First-principles data

Calculations on a (001)-oriented surface of FeSi-type chromium monosilicide (slab thickness = 11.4 Å) with MACE-MPA-0 (machine-learned potential) yield a surface energy of 2.08 J/m2.
With revPBE, we obtain for a (100)-oriented surface of Hf4AuCu (C2/m) (slab thickness = 22.9 Å) (remark: doubtful: it includes the strain energy of another functional's geometry) a surface energy of 2.80 J/m2.
Calculations on a (110)-oriented surface of TaWMo2 (Fm-3m) (slab thickness = 4.5 Å) with PET-OMAD-S (machine-learned potential) yield a surface energy of 3.00 J/m2.
Calculations on a (010)-oriented surface of MnP-type palladium monogermanide (Pnma) (slab thickness = 7.2 Å) with DFT-PBEsol (remark: doubtful: it includes the strain energy of another functional's geometry) yield a surface energy of 1.29 J/m2.
Calculations on a (110)-oriented surface of Sr2HfSiO6 (Fm-3m) (slab thickness = 8.2 Å) with MACE-MPA-0 (machine-learned potential) yield a surface energy of 2.23 J/m2.
With PET-OMat-S (machine-learned potential), we obtain for a (001)-oriented surface of epsilon-iron monosilicide (slab thickness = 4.5 Å) a surface energy of 1.92 J/m2.
With SevenNet-0 (machine-learned potential), we obtain for a (11-20)-oriented surface of CoNiSi4 (R-3m) (slab thickness = 3.7 Å) a surface energy of 1.07 J/m2.
Calculations on the (010) surface of PtNiGeSi (P21/m) (3.5 Å film) with PET-OMat-S (machine-learned potential) yield a surface energy of 1.03 J/m2.